DFT results

GaAs (gallium arsenide), F interstitial, charge state -1
functional: PBEsol (partly with r2SCAN force constants) + T-matrix
remark: not checked against measurements; the defect's scattering is probably a little low; a weak resonance can come from the cell's size
frequency of resonant phonon scattering: 1.2 THz

4H-silicon carbide [P6_3mc, No. 186], Se on the C site, 4H, hexagonal C site, charge state +2
functional: HSE06 (partly with r2SCAN force constants) + T-matrix
remark: not checked against measurements; the defect's scattering is probably a little low; a weak resonance can come from the cell's size
frequency of resonant phonon scattering: 5.3 THz

c-boron phosphide, Sb on the P site, charge state q = 0
functional: PBEsol (partly with r2SCAN force constants) + T-matrix
remark: not checked against measurements
frequency of resonant phonon scattering: 4.2 THz

zinc-blende Ge0.5Si0.5, Ni interstitial, ordered cell, neutral defect
functional: PBEsol (partly with r2SCAN force constants) + T-matrix
remark: not checked against measurements; the real, disordered material conducts heat much less well; rough, as an atom is too loosely held to be harmonic
frequency of resonant phonon scattering: 1.6 THz

AlN (aluminum nitride), Pb on the Al site, charge state -1
functional: PBEsol (partly with r2SCAN force constants) + T-matrix
remark: not checked against measurements; the defect's scattering is probably a little low; a weak resonance can come from the cell's size
frequency of resonant phonon scattering: 2.1 THz

α-Al2O3 [R-3c], Au on Al's site, charge +2
functional: PBEsol (partly with r2SCAN force constants) + T-matrix
remark: not checked against measurements; the defect's scattering is probably a little low; a weak resonance can come from the cell's size
frequency of resonant phonon scattering: 4.0 THz

InAs (indium arsenide), Si on the In site, charge state +1
functional: PBEsol (partly with r2SCAN force constants) + T-matrix
remark: not checked against measurements; the defect's scattering is probably a little low; a weak resonance can come from the cell's size; the host's gap nearly or wholly closes in this functional
frequency of resonant phonon scattering: 2.4 THz

MgO [Fm-3m], Cd on Mg's site, neutral
functional: r2SCAN + T-matrix
remark: not checked against measurements
frequency of resonant phonon scattering: 4.2 THz

GaN (gallium nitride), In on the Ga site, charge state q = 0
functional: PBEsol (partly with r2SCAN force constants) + T-matrix
remark: not checked against measurements
frequency of resonant phonon scattering: 3.5 THz

C [Fd-3m], interstitial Fe, charge -2
functional: PBEsol (partly with r2SCAN force constants) + T-matrix
remark: not checked against measurements; from a small supercell, whose images affect the defect strongly
frequency of resonant phonon scattering: 7.9 THz

Si (silicon), substitutional Zn, charge state 0, 2 unpaired spins
functional: r2SCAN + T-matrix
remark: not checked against measurements; leaves out scattering by the defect's spin or reorientation; rough, as its electronic state depends on the k-points; sensitive to a small gap between the defect's levels
frequency of resonant phonon scattering: 2.9 THz

zinc-blende AlAs [F-43m], vacancy on As's site, charge +1
functional: HSE06 (partly with r2SCAN force constants) + T-matrix
remark: not checked against measurements; the defect's scattering is probably a little low; a weak resonance can come from the cell's size; a lower structure may have been missed; this charge state may not be the stable one; rough, as an atom is too loosely held to be harmonic
frequency of resonant phonon scattering: 0.95 THz